DFT results

crystal; symmetry; method; energy of formation [eV per atom]
Mg₃Zn₅ intermetallic; No. 65; r2SCAN meta-GGA; 0.0
La12Ni5Bi; Immm; r2SCAN meta-GGA; -0.3
V₃Br₈ (vanadium bromide); No. 166; r2SCAN+U+rVV10; -1.1
Rb2NpF7; C2/c; r2SCAN meta-GGA; -3.5
AgPdTe₂ (silver palladium telluride); No. 51; r2SCAN meta-GGA; -0.2
NaMgRhF₆ (sodium magnesium rhodium fluoride); No. 163; r2SCAN meta-GGA; -2.8
K2(N3)Br; P4/mbm; r2SCAN meta-GGA; -0.8
CsCeSn2Cl8; P-1; r2SCAN+U; -1.8
Cs₃CeU₂Te₆ (cesium cerium uranium telluride); No. 12; r2SCAN+rVV10; -1.4
christelite (Cu₂Zn₃(SO₄)₂(OH)₆·4H₂O); -; r2SCAN meta-GGA; -1.2
ScNiAl₄ intermetallic; No. 63; r2SCAN meta-GGA; -0.5
Pd₅Au₆Zn intermetallic; No. 71; r2SCAN meta-GGA; -0.2
Cd1 Li1 P1 Se4; No. 82; r2SCAN+rVV10; -0.6
Ta₂NbW₂Mo₄ intermetallic; No. 12; r2SCAN meta-GGA; -0.1
Sr3Mg2Sn4; C2/m; r2SCAN meta-GGA; -0.6
Cs₂CrPu₃O₁₂ (cesium chromium plutonium oxide); No. 166; r2SCAN meta-GGA; -2.5
CsHg intermetallic; No. 2; r2SCAN meta-GGA; -0.3
AcIn(PO4)2; P-3; r2SCAN meta-GGA; -2.8
LiIn₂NpBr₆ (lithium indium neptunium bromide); No. 14; r2SCAN+U; -1.4
Sc2IrIn8; P4/mmm; r2SCAN meta-GGA; -0.4
MnPd5Si; P4/mmm; r2SCAN meta-GGA; -0.5
Cu6AuZn2; C2/m; r2SCAN meta-GGA; -0.1
TiRhAl₅ intermetallic; No. 123; r2SCAN meta-GGA; -0.6
K1 Rb1 S2 Se1 Sn1; No. 2; r2SCAN+rVV10; -1.1
ScMnC₂ (scandium manganese carbide); No. 194; r2SCAN meta-GGA; -0.4
Pt5Cu2Si; Pbam; r2SCAN meta-GGA; -0.4
Eu₂Tl₃In intermetallic; No. 156; r2SCAN meta-GGA; -0.5
Ag₂Au₈Ga intermetallic; No. 12; r2SCAN meta-GGA; -0.1
Sr₂AuZn₂ intermetallic; No. 12; r2SCAN meta-GGA; -0.5
F4 Fr2 O2 Te1; No. 12; r2SCAN meta-GGA; -2.2
Hf₄CuGaC₂ (hafnium copper gallium carbide); No. 187; r2SCAN meta-GGA; -0.7
Cs₂BeSe₂ (cesium beryllium selenide); No. 65; r2SCAN+rVV10; -1.2